First-principles data

## unsupported 5-cation-layer HfO2 (101) slab cleaved from the tetragonal P42/nmc phase, indices based on a 3.6 × 3.6 × 5.2 Å unit cell, 2×1 in-plane supercell, no adsorbates
r²SCAN+rVV10 results
remark: not checked against measurements; the k-mesh can miss a band edge
mean ionization potential (IP) of the top and bottom surfaces: 7.16 eV
EA (average of both surfaces): 2.38 eV
calculated E_gap (counting any surface states): 4.77 eV